Simulation summary

crystal; system; functional; remark; quadrupole coupling C_Q of ¹⁷O [MHz]
glassy InGaZnO4; "O atom (bonded to 1 In, 1 Ga and 2 Zn; 3.28 Å from the defect) at interstitial H (charge -1; as H on metal; nearest metals Zn at 1.7 Å, Ga at 1.9 Å, In at 3.0 Å, In at 3.3 Å and Zn at 3.4 Å)"; HSE06 on r2SCAN geometries; "such values missed their lab check; a learned potential made the glass; usually not the lowest form at this charge"; 3.10